Computed values

Task: estimate the RPBE on rescaled r²SCAN geometries result for the complex of an interstitial O atom and a substitutional S_Cu defect in copper in Fm-3m (108-site supercell, pair separation 3.85 Å, 1 common host neighbor, O coordinated by 6 Cu) (remark: not checked against measurements).
Answer: pair binding energy (positive when binding is favorable) 0.008 eV